DFT results

r²SCAN predicts that NiMnLa2Ge4 (Amm2, no. 38) has a volume of 20.4 Å³/atom.